Compound; Space group; Theory; Refractive index perpendicular to the c axis at 589 nm; Index of refraction along c at a wavelength of 589 nm
PrHI₂; R3m, rhombohedral; r2SCAN+rVV10 shifted to the HSE06 gap; 2.42; 2.38